Simulation summary

Na2SrSiS4 in I-42m
functional: PET-MAD-S 1.6 (machine-learned potential)
mean atomic volume: 23.4 Å³/atom

YH2F in P4/mmm, at 3 GPa
functional: vdW-DF-C09
mean atomic volume: 18.2 Å³/atom

EuReSbBi in I4/mmm, #139
functional: DFT-PBEsol
mean atomic volume: 24.0 Å³/atom

NaLaSn₂O₆ in Fm3̄m, #225, 12 GPa
functional: DFT-PBE
mean atomic volume: 12.6 Å³/atom